crystal; case; method; remark; smallest-magnitude principal value of the ²⁷Al hyperfine tensor [MHz]; principal ²⁷Al hyperfine coupling of second-largest magnitude [MHz]; ²⁷Al principal hyperfine constant Aii (largest in magnitude) [MHz]
corundum (Al2O3); Zr_Al-Zn_Al pair, charge -1, spin 1/2, about C1 symmetry, nucleus: Al with 6 O at 1.81 to 2.00 Å, 3.29 Å from the atom with the most spin; HSE06; the isotropic part lacks core polarization; 14.5; 15.5; 17.3
AlN; H_i-Zn_Al pair, charge +1, spin 1/2, about Cs symmetry, nucleus: Al with 4 N at 1.87 to 1.90 Å, 1.9 Å from the atom with the most spin, mean of 2 alike; HSE06; the isotropic part lacks core polarization; -21.3; -23.6; -24.2